Calculated properties

With r2SCAN+SOC, we obtain for tetragonal Sc2PdCu (space group P4/mmm) an average DOS within approximately ±0.4 eV of the Fermi level of 0.688 states/eV per atom.
Calculations on a neutral Zr interstitial in Hf3ZrN2 (space group P-3m1) (36-atom cell) with SG4 yield an average DOS within approximately ±0.4 eV of the Fermi level of 0.582 states/eV per atom.
With PBEsol, we obtain for CaNi4Sn6 (space group I-42m) an average DOS within approximately ±0.4 eV of the Fermi level of 0.537 states/eV per atom, a shear modulus (VRH average) of 27.54 GPa, a Hill-averaged Young's modulus of 75.21 GPa, a stiffness matrix element C11 of 144.0 GPa, a stiffness matrix element C12 of 63.05 GPa and a stiffness matrix element C13 of 67.05 GPa.
Calculations on the neutral Sn vacancy in trigonal VSnS3Te (space group P3m1) (24-atom supercell) with HSE06+D3(BJ) yield an average DOS within approximately ±0.4 eV of the Fermi level of 0.271 states/eV per atom, a spin polarization near E_F of 59.71 %, a net spin magnetization integrated over the cell of 2.08 μB and a largest atomic spin magnetic moment of 1.660 μB.
With SOGGA11, we obtain for tetragonal ordered FeNi6Al0.5Ga0.5 (space group I4/mmm) an average DOS within approximately ±0.4 eV of the Fermi level of 0.925 states/eV per atom, a spin polarization near E_F of -25.47 % and a largest atomic spin magnetic moment of 2.663 μB.
With r2SCAN, we obtain for Se substituting for Cl in Rb2TcCl6 (space group Fm-3m) (1 in 24) an average DOS within approximately ±0.4 eV of the Fermi level of 0.759 states/eV per atom.
Calculations on the neutral C vacancy (site 1 of 4) in triclinic Zr3Ta4C7 (space group P-1) (42-atom supercell) with r2SCAN+SOC yield an average DOS within approximately ±0.4 eV of the Fermi level of 0.230 states/eV per atom.
With r2SCAN, we obtain for a neutral Ta vacancy in TaNb2N3 (space group P-3m1) (48-atom cell) an average DOS within approximately ±0.4 eV of the Fermi level of 0.213 states/eV per atom.
With HSE06, we obtain for neutral N in an interstitial position in triclinic Sr3PtSn3 (space group P-1) (28-atom supercell) an average DOS within approximately ±0.4 eV of the Fermi level of 0.342 states/eV per atom.
Calculations on a Mo substitutional on Nb in trigonal Ta5NbC6 (space group P-3m1) (1 in every 4 substituted) with HSE06 yield an average DOS within approximately ±0.4 eV of the Fermi level of 0.247 states/eV per atom.
With r2SCAN+SOC, we obtain for a neutral monovacancy in face-centered cubic zirconium (27-atom supercell) an average DOS within approximately ±0.4 eV of the Fermi level of 1.361 states/eV per atom.
Calculations on ScNi2Al3 (space group P63/mmc) with r2SCAN yield an average DOS within approximately ±0.4 eV of the Fermi level of 0.383 states/eV per atom.
With r2SCAN+rVV10, we obtain for a Zn substitutional on Al in hexagonal LaCo4Al (space group P-6m2) (1 in every 6 substituted) an average DOS within approximately ±0.4 eV of the Fermi level of 0.904 states/eV per atom, a spin polarization near E_F of -53.88 %, a net spin magnetization integrated over the cell of 30.94 μB and a largest atomic spin magnetic moment of 1.808 μB.
With PBEsol, we obtain for the neutral Sr vacancy in rhombohedral SrIrCuZn (space group R3m) (32-atom supercell) an average DOS within approximately ±0.4 eV of the Fermi level of 0.444 states/eV per atom.
Calculations on an Ag substitutional on Pt (13-fold site) in orthorhombic Pt2PdGe (space group Fmmm) (1 in every 16 substituted) with r2SCAN+rVV10 yield an average DOS within approximately ±0.4 eV of the Fermi level of 0.303 states/eV per atom.
With LDA, we obtain for Se substituting for S (site 2 of 4) in NbW3S4Te4 (space group Pm) (1 in 8) an average DOS within approximately ±0.4 eV of the Fermi level of 0.409 states/eV per atom.
Calculations on the neutral Cu self-interstitial in trigonal Ag8Cu (space group P-3m1) (36-atom supercell) with r2SCAN+SOC yield an average DOS within approximately ±0.4 eV of the Fermi level of 0.269 states/eV per atom.
Calculations on the neutral Pt vacancy (site 2 of 2) in orthorhombic Ru5Pt3 (space group Cmm2) (32-atom supercell) with optB88-vdW yield an average DOS within approximately ±0.4 eV of the Fermi level of 1.176 states/eV per atom.
Calculations on orthorhombic Sr2Pd5Au5 (space group Pmmm) with HSE06 yield an average DOS within approximately ±0.4 eV of the Fermi level of 0.253 states/eV per atom.
Calculations on a Ga substitutional on Al (next to 3 Ni and 3 Pd) in trigonal Zr2PdNi3Al2 (space group P3m1) (1 in every 8 substituted) with HSE06 yield an average DOS within approximately ±0.4 eV of the Fermi level of 0.470 states/eV per atom.
With OFR2, we obtain for tetragonal La5Ag (space group P4/mmm) an average DOS within approximately ±0.4 eV of the Fermi level of 1.471 states/eV per atom.
With r2SCAN+D3(BJ), we obtain for Si substituting for C (next to 3 Ti and 3 V) in Ti5V3C2N2 (space group Cm) (1 in 4) an average DOS within approximately ±0.4 eV of the Fermi level of 0.643 states/eV per atom.
Calculations on orthorhombic AuAg2 (space group Fddd) with TM yield an average DOS within approximately ±0.4 eV of the Fermi level of 0.291 states/eV per atom.
Calculations on an Ag substitutional on Rh (site 4 of 5) in trigonal Rh5Co7 (space group P3m1) (6.67% Ag doping) with PBEsol yield an average DOS within approximately ±0.4 eV of the Fermi level of 1.207 states/eV per atom, a spin polarization near E_F of -14.54 %, a net spin magnetization integrated over the cell of 42.34 μB and a largest atomic spin magnetic moment of 1.912 μB.